Task: estimate the rev-vdW-DF2//r2SCAN+rVV10 result for the reaction [C6H6N]* + MoO2Cl2 → Cl* + [C6H6N]MoO2Cl at a full inhibitor layer of aniline (bound by aniline + NH2* → C6H6N* + NH3; 3.8 per nm²) on aminated m-HfO₂(001) slab carrying bridge-bonded NH₂ (3.8 nm⁻²) and bridge-bonded OH (3.8 nm⁻²) (in-plane cell area 1.06 nm²) (remark: not checked against measurements; the slab has a lower form).
Answer: reaction energy to the adsorbed products, relative to the separated reactants -0.01 eV and ΔE, separated reactants → separated products 0.60 eV